| Formula | Space group | Case | Theory | Remark | Result |
|---|---|---|---|---|---|
| Ba3MgGe2 | Ibam | (010) surface, 7.7 Å film | DFT (LDA) | - | vacuum work function 2.2 eV |
| BaCoAuP | P4/nmm | - | DFT-PBEsol | - | V/N 21 Å3/atom |
| Co2N | Pbcn | neutral cobalt-on-nitrogen antisite, 24-atom supercell, N-rich conditions | PET-OMat-S (machine-learned potential) | - | defect formation enthalpy ΔHf 3.5 eV |
| La4PdAg3 | Pmm2 | - | DFT (r2SCAN) | - | cell parameter a 4.040 Å; cell parameter along the b axis 4.892 Å; lattice constant c 11.35 Å |
| Ni2GaGe2 | Pmmn | - | HISS+SOC | - | calculated band gap 0.0 eV |
| α-RuP4 | P21/c | (010) surface, 4.7 Å film | hybrid DFT (HSE06) | - | CBM depth below vacuum 4.8 eV |
| ZnCd3Hg6S4Te6 | Pm | - | hybrid DFT (HSE06) | doubtful: it includes the strain energy of another functional's geometry | alloy formation enthalpy from the R3m parent compounds Cd2Hg3S2Te3 and Zn2Hg3S2Te3 -7.592 meV per atom |
| Mo3N6NbZr2 | P312 | hafnium incorporated on the zirconium sublattice (site 1 of 2), site fraction 1/6 | MS0 | doubtful: it includes the strain energy of another functional's geometry | substitution energy E_sub -0.1 eV |
| LaAu2AgAl2 | P-3m1 | neutral C interstitial, 24-atom cell | DFT (r2SCAN) | - | DOS within ~0.4 eV of EF 0.385 states/eV per atom |
| CuRh2 | P-3m1 | cobalt incorporated on the copper sublattice, site fraction 1/9 | HSEsol | - | largest atomic spin magnetic moment 2.573 μ_B |
| Cl3Co | P-31m | isolated sheet, 2L | r²SCAN+rVV10 | - | calculated minimum vertical band gap 1.742 eV |
| Hf2Ru6B | Fm-3m | - | DFT (r2SCAN) | - | DOS within ~0.4 eV of EF 1.053 states/eV per atom |
| AgGaTe3Zn | Cm | (010) slab, t_film = 8.7 Å | HSE12 | - | calculated band gap 2.4 eV |
| Si4Y3Zn2 | C2/m | (001) slab, t_film = 15.7 Å | DFT (r2SCAN) | - | vacuum work function 4.3 eV |
| Al4Ni5Sc | P4/mmm | - | SG4 | - | DOS within ~0.2 eV of EF 0.495 states/eV per atom |
| CuGa2LaPt4 | R-3m | (11-20) slab, t_film = 10.6 Å | DFT (r2SCAN) | - | DOS within ~0.2 eV of EF 0.409 states/eV per atom |